Simulation summary

Task: estimate the r2SCAN meta-GGA result for Bi replacing Sn in antiperovskite OSnYb$_3$ (1 in 8) (remark: doubtful).
Answer: unit-cell edge length a 4.761 Å and average nearest-neighbor distance at the 12-coordinate dopant site 3.404 Å

Q: What does r2SCAN meta-GGA give for Mo replacing In in indium phosphide (1 in 16)?
A: The unit-cell edge length a is 5.883 Å, the average nearest-neighbor distance at the 4-coordinate dopant site is 2.369 Å and the relative change in volume per atom is -1.195 %.

Task: estimate the r2SCAN meta-GGA result for P replacing Sb (site 4 of 5) in Al$_6$AsSb$_5$ [Cm] (1 in 30).
Answer: unit-cell edge length a 18.70 Å, b-axis length 4.297 Å, unit-cell parameter c 8.592 Å, average nearest-neighbor distance at the 4-coordinate dopant site 2.436 Å and relative change in volume per atom -1.012 %

Task: estimate the GGA-PBEsol result for Co replacing Fe in CsF$_4$Fe [Pbcm] (12.5% Co) (remark: not the ground state).
Answer: unit-cell edge length a 6.427 Å, b-axis length 7.801 Å, unit-cell parameter c 7.881 Å, average nearest-neighbor distance at the 6-coordinate dopant site 1.946 Å and relative change in volume per atom -0.435 %

Task: estimate the r2SCAN meta-GGA result for InBi [P4/nmm].
Answer: unit-cell edge length a 4.889 Å and unit-cell parameter c 5.263 Å
Experimentally, it has a = 5.015, c = 4.781 Å.

Task: estimate the r2SCAN meta-GGA result for Na substituting for Nb in palmierite-type Ba3Nb2O8 [R-3m] (1 in 4).
Answer: unit-cell edge length a 5.990 Å, unit-cell parameter c 22.05 Å, average nearest-neighbor distance at the 4-coordinate dopant site 2.236 Å and relative change in volume per atom 0.782 %

Q: What does r2SCAN meta-GGA give for Lu substituting for Cd in rock-salt CdS [Fm-3m] (3.7% Lu)?
A: The unit-cell edge length a is 5.462 Å, the average nearest-neighbor distance at the 6-coordinate dopant site is 2.697 Å and the relative change in volume per atom is 0.500 %.

Task: estimate the r2SCAN meta-GGA result for Au replacing Sn in SnTa$_3$ [Pm-3n] (1 in 8).
Answer: unit-cell edge length a 5.284 Å, average nearest-neighbor distance at the 12-coordinate dopant site 2.951 Å and relative change in volume per atom -0.524 %

Q: What does r2SCAN meta-GGA give for B replacing P in tantalum phosphide [I4$_1$md] (1 in 18)?
A: The unit-cell edge length a is 3.315 Å, the unit-cell parameter c is 11.34 Å, the average nearest-neighbor distance at the 6-coordinate dopant site is 2.438 Å and the relative change in volume per atom is -1.068 %.

Task: estimate the r2SCAN+D3(BJ) result for I substituting for Te in Ga4TeSe3 [P21/m] (1 in 4).
Answer: unit-cell edge length a 6.665 Å, b-axis length 3.843 Å, unit-cell parameter c 16.36 Å, average nearest-neighbor distance at the 3-coordinate dopant site 2.793 Å and relative change in volume per atom 0.013 %

Task: estimate the r2SCAN meta-GGA result for O substituting for N (site 2 of 4) in Sc7AlN8 [R-3m] (4.17% O).
Answer: unit-cell edge length a 3.144 Å, unit-cell parameter c 61.58 Å, average nearest-neighbor distance at the 6-coordinate dopant site 2.262 Å and relative change in volume per atom -0.066 %

Q: What does HSE06 hybrid DFT give for Se substituting for Br (2-fold site) in RbLaTl2Br6 [R3] (8.33% Se)?
A: The unit-cell edge length a is 8.190 Å, the unit-cell parameter c is 21.96 Å, the avg. dopant–NN distance is 2.817 Å and the relative change in volume per atom is -1.911 %.

Task: estimate the r2SCAN+rVV10 result for Mo$_3$S$_6$Se$_2$V [P-6m2].
Answer: unit-cell edge length a 3.206 Å and unit-cell parameter c 25.10 Å

Q: What does r2SCAN meta-GGA give for MoV$_3$W$_3$ [P-1]?
A: The unit-cell edge length a is 5.143 Å, the b-axis length is 6.706 Å and the unit-cell parameter c is 6.711 Å.

Q: What does r2SCAN meta-GGA give for Sn replacing Al (site 4 of 5) in Al$_5$As$_4$InSb$_2$ [P3m1] (1 in 20)?
A: The unit-cell edge length a is 4.184 Å, the unit-cell parameter c is 20.70 Å, the average nearest-neighbor distance at the 4-coordinate dopant site is 2.747 Å and the relative change in volume per atom is 1.220 %.

Q: What does r2SCAN meta-GGA give for Ge$_2$V$_3$W$_3$ [R32]?
A: The unit-cell edge length a is 6.856 Å, the unit-cell parameter c is 8.369 Å, the density ρ is 12.42 g cm⁻³, the avg. NN distance r$_{NN}$ is 2.481 Å and the shortest interatomic distance d$_{min}$ is 2.421 Å.

Task: estimate the r2SCAN meta-GGA result for Ga$_3$LaMg$_9$ [P-1].
Answer: unit-cell edge length a 5.730 Å, b-axis length 7.543 Å and unit-cell parameter c 7.563 Å

Q: What does r2SCAN meta-GGA give for In2MnHf2S6 [C2/m]?
A: The unit-cell edge length a is 6.362 Å, the b-axis length is 11.05 Å, the unit-cell parameter c is 7.775 Å, the density ρ is 5.255 g cm⁻³, the avg. NN distance r$_{NN}$ is 2.650 Å and the angle between the a and c axes of the conventional cell is 105.3 °.

Q: What does HSE06 hybrid DFT give for Pb replacing Sn in calcium orthostannate [Imma] (1 in 4)?
A: The unit-cell edge length a is 6.539 Å, the b-axis length is 6.675 Å, the unit-cell parameter c is 9.502 Å, the average nearest-neighbor distance at the 6-coordinate dopant site is 2.195 Å and the relative change in volume per atom is 1.449 %.

Q: What does r2SCAN meta-GGA give for Au substituting for As in Cu3AsS4 [I-42m] (1 in 4)?
A: The unit-cell edge length a is 5.270 Å, the unit-cell parameter c is 10.50 Å, the average nearest-neighbor distance at the 4-coordinate dopant site is 2.389 Å and the relative change in volume per atom is 0.616 %.

Q: What does r2SCAN meta-GGA give for As$_3$GaIn$_2$ [R3]?
A: The unit-cell edge length a is 7.279 Å and the unit-cell parameter c is 20.77 Å.

Task: estimate the r2SCAN meta-GGA result for Se substituting for As (next to 3 Al and 1 In) in InAl2As3 [Cmc21] (16.7% Se).
Answer: unit-cell edge length a 12.53 Å, b-axis length 7.182 Å, unit-cell parameter c 6.677 Å, average nearest-neighbor distance at the 4-coordinate dopant site 2.597 Å and relative change in volume per atom 2.036 %

Q: What does HSE06 hybrid DFT give for AuBa$_2$N [R-3m]?
A: The unit-cell edge length a is 4.066 Å and the unit-cell parameter c is 23.98 Å.

Q: What does r2SCAN meta-GGA give for Ga substituting for Ge in Bi2Ge3O9 [P63/m] (1 in 6)?
A: The unit-cell edge length a is 6.937 Å, the unit-cell parameter c is 9.977 Å, the average nearest-neighbor distance at the 4-coordinate dopant site is 1.831 Å and the relative change in volume per atom is -1.182 %.